{"formula": "dipolar dissociation (DD) channel e⁻ + YCl₂ → Cl⁻ + [YCl]⁺ + e⁻ (gas phase)", "xc": "B2GP-PLYP-D3(BJ)//ωB97X-D3(BJ)", "remark": "not checked against measurements", "thermochemical threshold energy at 0 K [eV]": 7.95}
{"formula": "the gas-phase dissociative electron attachment e⁻ + ZnEt(OEt) → ZnEt + OEt⁻", "xc": "B2GP-PLYP-D3(BJ)//ωB97X-D3(BJ)", "remark": "not checked against measurements", "thermochemical threshold energy at 0 K [eV]": 2.07}
{"formula": "gas-phase dissociative electron attachment e⁻ + TiMe4 → TiMe3 + CH3⁻", "xc": "r2SCAN-D4//ωB97X-D3(BJ)", "remark": "not checked against measurements", "thermochemical threshold energy at 0 K [eV]": 2.81}
{"formula": "the gas-phase dissociative ionization e⁻ + 1-C6H12 → CH2CHCH2CH2CH2 + CH3⁺ + 2 e⁻", "case": "parent molecule: 1-hexene", "xc": "r2SCAN-D4//ωB97X-D3(BJ)", "thermochemical threshold energy at 0 K [eV]": 13.54}